First-principles data

Task: estimate the r²SCAN ΔSCF on r²SCAN+rVV10 geometries result for a Cl atom (bonded to H, and to Ru of the surface) of intact adsorbed HCl on bare Ru(0001) (coverage 0.99 per nm²) (remark: at best metastable, as a reacted form is lower).
Answer: Cl 2p3/2 core-level binding energy relative to EF (calibrated against one experimental peak) 200.49 eV

Task: estimate the r2SCAN meta-GGA result for an O atom (bonded to 1 Ga and 2 Zn; 2.90 Å from the defect) at an O vacancy holding one H (charge -1; as H on metal; the missing O was bonded to 2 Ga and 1 Zn; nearest metals Zn at 1.6 Å, Ga at 1.8 Å, Ga at 1.9 Å, Zn at 3.2 Å and In at 3.3 Å) in a-InGaZnO4 (remark: such values missed their lab check; a learned potential made the glass; it may ionize in a larger cell; metals trap two of the electrons, and in HSE06 such forms are almost never as stable as charge +1).
Answer: electric quadrupole coupling constant C_Q of the O-17 nucleus 3.84 MHz and asymmetry ηQ of the quadrupole coupling tensor 0.17